First-principles data

DFT-PBEsol predicts that La$_4$CuGa (No. 123) has a theoretical band gap of 0.00 eV.
DFT-PBEsol gives V4CrFe (P4/mmm) (+1% biaxial strain in the (001) plane) a density of states within about 0.2 eV of the Fermi level of 0.693 states/eV per atom, an energy relative to the unstrained cell of 3.188 meV/atom and a mean in-plane stress, positive in tension of 4.289 GPa.
WC gives Mn2CoAl (F-43m) (+3% biaxial strain in the (110) plane) a net moment of 1.85 μB per atom. Experimentally, unstrained Mn2CoAl (inverse Heusler, F-43m) has a saturation moment per atom of 0.487 μB (arc-melted).
DFT (LDA) gives Ni3C (R-3c) a density of states within about 0.2 eV of the Fermi level of 0.650 states/eV per atom.
PET-OMat-S (machine-learned potential) predicts that Sr$_2$Ca$_2$P$_2$S (No. 139) has an energy of formation of -1.20 eV per atom.
DFT-r2SCAN gives HfVGa (P4/nmm) an energy of formation of -0.41 eV per atom.
DFT-r2SCAN predicts that Y2Cl3I3 (P-6) (remark: doubtful: it relaxed to a cell whose proportions differ from the given one's by over 8%) has a hole mass (harmonic mean over directions) of 0.580 m_e, an elastic constant C11 of 4.24 GPa, an elastic constant C12 of 6.39 GPa, an elastic constant C13 of 11.91 GPa and an elastic constant C33 of 84.80 GPa.
DFT-HSE06 predicts that CaZn$_2$Sn (No. 225) has an elastic constant C33 of 59.59 GPa, an elastic constant C44 of 5.20 GPa and a Poisson's ratio (Hill average) of 0.444.